r2SCAN meta-GGA gives GdHfSn intermetallic (Pnma, orthorhombic) a bulk modulus of 82 GPa.
r2SCAN+D4 gives IBrCl2 (P-1) a volume of 33.0 Å³ per atom.
r2SCAN+rVV10 predicts that KBF2(OH)2 (Cc, monoclinic) has a formation energy of -2.27 eV per atom.
r2SCAN meta-GGA gives the lutetium vanadium nickel antimonide LuVNi2Sb2 (I-42d, tetragonal) a formation energy of -0.54 eV per atom.